Ba1 Cr1 Nb1 O6 Sr1 [No. 216] | WC (remark: not the ground state; doubtful: it includes the strain energy of another functional's geometry) | E_mix (ref. Ba2CrNbO6 and Sr2CrNbO6, both Fm-3m): 5.616 meV/atom
Al1 Au1 Ca1 Sr1 [No. 38], neutral Ca self-interstitial (Ca(i)), 24-site supercell | DFT-r2SCAN | density of states within about 0.4 eV of the Fermi energy: 0.558 states/eV per atom